r²SCAN run on intermetallic Nb5VBi (space group P4/nmm) finished: total magnetic moment per atom = 0.00 μB per atom
r²SCAN+rVV10 run on Ga2ZnTe2Se2 (space group C2) finished: volume per atom = 27.0 Å³ per atom
HSE run on CaSnC2O6 (space group R-3) finished: theoretical Eg = 4.79 eV
r²SCAN run on rhenium boride Re2B (space group P63/mmc), (10-11) surface plane finished: work function φ = 4.89 eV
DD-r²SCANH with spin-orbit coupling run on gallium tungsten molybdenum selenide Ga3W2Mo2Se11 (space group C2) finished: theoretical Eg = 1.70 eV
r²SCAN run on MnSiB (space group I4mm) finished: volume per atom = 9.0 Å³ per atom
r²SCAN+rVV10 run on (2-1-13)-oriented Zr3SeS5 surface (space group P31m) finished: surface formation energy = 0.51 J/m²
HSE run on disodium trithiocarbonate (Na2CS3) (space group C2/c) finished: theoretical Eg = 2.62 eV
r²SCAN run on GaBP2 (space group I-42d) finished: volume per atom = 15.5 Å³ per atom
r²SCAN run on InAgSi2As4 (space group I-4) finished: D_calc = 5.10 g cm⁻³, energy relative to competing phases = 34 meV atom⁻¹, atomization energy per atom = 3.39 eV atom⁻¹
r²SCAN run on lithium copper fluoride LiCuF4 (space group I4/mcm), (100) surface plane finished: IP = 9.46 eV
r²SCAN run on calcium titanium oxide CaTi2O4 (space group Cmcm) finished: minimum plasma energy over polarizations = 0.99 eV, principal plasma energy ratio ħω_p,mid/ħω_p,max = 0.71, flat-surface solar absorptance = 62 %, luminous transmittance in daylight (10 nm film) = 55 %, Q_LSP (−ε′/ε″) at 633 nm = 0.00, optical reflectance for 633 nm light = 38 %